Simulation summary

PBE0-D3(BJ)/SMD//B3LYP-D4 with 12 explicit outer waters predicts that the complex formation equilibrium [In(H2O)6]³⁺ + C6H18N4 ⇄ [In(C6H18N4)(H2O)2]³⁺ + 4 H2O in aqueous medium (ligand, in any protonation state: triethylenetetramine) (remark: the same calculation in ωB97M-V/SMD missed its lab check; the method's mean absolute error on like measurements is 3.3 log units) has a log10 of the binding constant at 25 °C of 23.6.